Computed values

Task: estimate the HSE06 hybrid DFT result for a pair made of a Ga atom occupying a Si lattice site and a Be atom occupying a Si lattice site in 4H-SiC (4H polytype, charge 0, spin 1/2, on the hexagonal site of Si and the hexagonal site of Si, about C1 symmetry, nucleus: Si with 4 C at 1.85 to 1.91 Å, 1.87 Å from the atom with the most spin) (remark: not fully relaxed; probably depends on the cell's size; the isotropic part lacks core polarization).
Answer: isotropic ²⁹Si hyperfine coupling a 19.8 MHz and axial ²⁹Si hyperfine coupling b (A∥ = a + 2b) -1.10 MHz